{"compound": "Al5 Sb3 Te3", "space_group": "Pmm2", "method": "r2SCANh", "volume per atom [Å³/atom]": 30.9}
{"compound": "Fe3 Pd1 Sb8", "space_group": "P2/m", "system": "(110) slab", "method": "RPBE", "Ead of H using RPBE [eV]": 0.04, "OH adsorption energy (RPBE) [eV]": 0.31, "E_ads(H) − E_ads(OH) (RPBE) [eV]": -0.27}
{"compound": "Ag16 Al1 B15 Se32", "space_group": "I-4", "system": "(110) slab", "method": "r²SCAN", "surface formation energy [J m⁻²]": 0.19}
{"compound": "NbReSi", "space_group": "Ima2", "experiment": "band gap = 0 eV (FeTiSi type (oI36), a metal, no gap)", "method": "r²SCAN", "calculated E_gap [eV]": 0.00}
{"compound": "Cd3 Ir1 O6", "space_group": "R-3", "method": "r²SCAN", "volume per atom [Å³/atom]": 13.3}
{"compound": "YAlSi", "space_group": "Cmcm", "method": "r²SCAN", "enthalpy of formation [eV/atom]": -0.67}
{"compound": "Mg8 O16 V5", "space_group": "P-1", "method": "r2SCAN+U", "magnetic moment per atom [μB per atom]": 0.00}
{"compound": "Mn5Co", "space_group": "Cmmm", "method": "r²SCAN", "D_calc [g/cm³]": 6.79, "energy relative to the most stable decomposition products [meV/atom]": 59, "energy of cohesion [eV/atom]": 3.53, "density of states at the Fermi level [per eV per atom]": 0.62}
{"compound": "In4 Pd15 Tm1", "space_group": "P4/mmm", "method": "r²SCAN", "D_calc [g/cm³]": 11.46, "energy relative to the most stable decomposition products [meV/atom]": 25, "density of states at the Fermi level [per eV per atom]": 0.70}
{"compound": "L10-ordered FeAu", "system": "(201) slab", "method": "r²SCAN", "work function [eV]": 4.64}
{"compound": "MgBeTe2", "space_group": "I-42d", "method": "HSEsol", "calculated E_gap [eV]": 2.71}
{"compound": "As1 Ni2 Te2", "space_group": "P6_3/mmc", "method": "r2SCAN+rVV10", "bulk modulus [GPa]": 44}